{"formula": "ZnGaInO4", "sg": "P2/m, #10", "case": "Mn(Ga) center, Ga and Zn ordered in rows, charge +1, spin 3/2, about Cs symmetry, nucleus: Zn with 4 O at 1.96 to 2.04 Å, 3.36 Å from the atom with the most spin, mean of 2 alike", "xc": "HSE06", "remark": "the isotropic part lacks core polarization", "⁶⁷Zn HFC tensor eigenvalue of least magnitude [MHz]": 2.50, "⁶⁷Zn HFC tensor eigenvalue of intermediate magnitude [MHz]": 2.77, "principal component of A(⁶⁷Zn) with the largest absolute value [MHz]": 3.34}
{"formula": "wurtzite ZnO", "case": "Fe(Zn) center, charge +1, spin 5/2, about C3v symmetry, nucleus: Zn with 4 O at 1.95 to 2.04 Å, 3.24 Å from the atom with the most spin, mean of 3 alike", "xc": "HSE06", "remark": "the isotropic part lacks core polarization", "⁶⁷Zn HFC tensor eigenvalue of least magnitude [MHz]": 0.04, "⁶⁷Zn HFC tensor eigenvalue of intermediate magnitude [MHz]": 0.18, "principal component of A(⁶⁷Zn) with the largest absolute value [MHz]": 0.67}